Computed values

Calculations on a (100)-oriented slab of NaAlSi (about 8 Å thick, with Tl for the outermost Al) with PBEsol yield an average distance from each atom to its closest neighbor of 2.725 angstrom, a thickness t measured between outermost atomic centres of 6.857 angstrom and a separation between a replacement atom and the closest atom in the rest of the thin film of 2.662 angstrom.
With SCAN, we obtain for the (010) surface of PdSeS (space group P21/c) (11.4 Å film) an electron work function of 4.8 eV.
Calculations on MgHf2O5 (001) (space group Cmcm) (15.5 Å film) with PBEsol yield a calculated band gap Eg of 3.7 eV.
Calculations on substitutional N on the Se site in ZrSnS3Se (space group P3m1) (1 in 4) with PBE+D3(BJ) yield a substitution energy of 2.6 eV.
With PBEsol, we obtain for ordered Sc0.125Al0.875N (space group Cm) a lattice constant a of 9.999 angstrom, a unit-cell parameter b of 6.346 angstrom, a cell length c of 5.491 angstrom and an angle between the a and c axes of the conventional cell of 90.06 degrees.
Calculations on substitutional S on the Cl site (site 4 of 4) in Ba2Zr6BCl17 (space group I4/m) (1 in 17) with PBEsol (remark: doubtful) yield a calculated largest Eg near the Fermi energy of 0.488 eV.
With PBEsol, we obtain for the (010) surface of TaW2Mo (space group Cmm2) (6.8 Å film) an average distance from each atom to its closest neighbor of 2.703 angstrom, a film thickness t from the outermost nuclear positions of 4.639 angstrom and a minimum atomic pair distance r_min of 2.671 angstrom.
With PBE, we obtain for a neutral Ru vacancy in RuO2 (space group P42/mnm) (24-atom cell) a mean outward NN displacement Δr around the defect of 0.195 angstrom and a largest displacement magnitude among host-lattice atoms of 0.235 angstrom.